According to r²SCAN, a Ge dangling bond (backed by three Ge) near the interface of Al2O3 on Ge(001) (0.6 Å into the Ge from interface 2, the lower (001) face of Ge against Al2O3, total charge +1, reaction: Ge-H + H in a bond of the channel → bare Ge + H2) (remark: one path at one site in one model; an end point may not be fully relaxed; more than one step, with one saddle converged; the path dips below its start; the path dips below its end; the reactants have a lower arrangement; only H's modes are counted; not checked against measurements) has a ΔZPE of the forward barrier for H of -0.070 eV, a ZPE correction to the forward barrier (D) of -0.049 eV, a zero-point shift of the backward barrier, protium of -0.074 eV, a zero-point vibrational energy correction to the reverse activation barrier, deuterium isotope of -0.053 eV, a ZPE correction to ΔE_rxn with ordinary hydrogen (protium) of 0.005 eV and a ZPE correction to the reaction energy (D) of 0.003 eV.
At the r²SCAN level, an interfacial Si dangling bond (O₂Si back-bonds) at the Si(110)/SiO₂ interface (1.4 Å into the amorphous SiO2 from interface 1, total charge -1, reaction: Si-H + H in a bond of the channel → bare Si + H2) (remark: one path at one site in one model; the bonds that change differ from those named; the products have a lower arrangement; only H's modes are counted; the same calculation in HSE06 missed its lab check) shows a ΔZPE of the forward barrier for H of -0.126 eV, a ZPE correction to the forward barrier (D) of -0.089 eV, a zero-point shift of the backward barrier, protium of -0.098 eV, a zero-point vibrational energy correction to the reverse activation barrier, deuterium isotope of -0.069 eV, a ZPE correction to ΔE_rxn with ordinary hydrogen (protium) of -0.028 eV and a ZPE correction to the reaction energy (D) of -0.020 eV.
According to r²SCAN, a Si DB backed by three N atoms near the interface of Si₃N₄ with the polar faces of GaN (1.0 Å into the amorphous Si3N4 from interface 2, the N face, (000-1), of GaN against Si3N4, total charge 0, reaction: Si• + HF → Si-F + H) (remark: one path at one site in one model; the released atom ends up bonded, not free; only H's modes are counted; not checked against measurements) has a ΔZPE of the forward barrier for H of -0.010 eV, a ZPE correction to the forward barrier (D) of -0.007 eV, a zero-point shift of the backward barrier, protium of -0.053 eV, a zero-point vibrational energy correction to the reverse activation barrier, deuterium isotope of -0.038 eV, a ZPE correction to ΔE_rxn with ordinary hydrogen (protium) of 0.044 eV and a ZPE correction to the reaction energy (D) of 0.031 eV.
At the r²SCAN level, an O vacancy near the interface of amorphous HfO2 on amorphous InGa3Zn2O8 (1.0 Å into the amorphous HfO2 from interface 1, total charge +2, reaction: H in the O vacancy + H on a nearby anion → the vacancy + H2) (remark: one path at one site in one model; the H2 is bound to the site; the reactants have a lower arrangement; only H's modes are counted, with one too many at the saddle; not checked against measurements) shows a ΔZPE of the forward barrier for H of -0.103 eV, a ZPE correction to the forward barrier (D) of -0.073 eV, a zero-point shift of the backward barrier, protium of -0.032 eV, a zero-point vibrational energy correction to the reverse activation barrier, deuterium isotope of -0.023 eV, a ZPE correction to ΔE_rxn with ordinary hydrogen (protium) of -0.071 eV and a ZPE correction to the reaction energy (D) of -0.050 eV.
According to r²SCAN, a Si dangling bond back-bonded to three C atoms near the interface of SiO₂ on the polar (0001) and (000-1) faces of 4H-SiC (0.8 Å into the 4H-SiC from interface 1, the Si face, (0001), of 4H-SiC against SiO2, total charge 0, reaction: Si-H → bare Si + H in a nearby bond) (remark: one path at one site in one model; the bonds that change differ from those named; the reactants have a lower arrangement; a lower spin state wasn't relaxed; only H's modes are counted, with one too many at the saddle; the same calculation in HSE06 missed its lab check) has a ΔZPE of the forward barrier for H of -0.032 eV, a ZPE correction to the forward barrier (D) of -0.022 eV, a zero-point shift of the backward barrier, protium of -0.019 eV, a zero-point vibrational energy correction to the reverse activation barrier, deuterium isotope of -0.013 eV, a ZPE correction to ΔE_rxn with ordinary hydrogen (protium) of -0.013 eV and a ZPE correction to the reaction energy (D) of -0.009 eV.